[DFT (PBEsol)] Al diffusion along the coincidence interface of Cu(111) with Ta-terminated WC-type TaN(0001), matched at 4:3 surface cells, rotated by 30°, TaN strained by -0.6% and -0.6% (remark: the same calculation in r2SCAN missed its lab check; an idealized interface; may depend on the cell's width): E_m of the Al interstitial/interstitialcy along [-101] = 0.41 eV, E_m of the Al interstitial/interstitialcy along [1-21] = 0.41 eV